Simulation summary

r²SCAN+rVV10 run on Cs2LiLuAs2 in Ibam finished: principal EFG component V_zz at the As site = 7.90 ×10²¹ V/m², EFG asymmetry parameter η at the As site = 0.36, magnitude of C_Q(As) = 59.4 MHz, highest-frequency As NQR line = 30.3 MHz
r2SCAN meta-GGA run on Zn7Cu2Hf3 in R-3m finished: principal EFG component V_zz at the Cu site = -2.02 ×10²¹ V/m², EFG asymmetry parameter η at the Cu site = 0.00, magnitude of C_Q(Cu) = 10.7 MHz, highest-frequency Cu NQR line = 5.37 MHz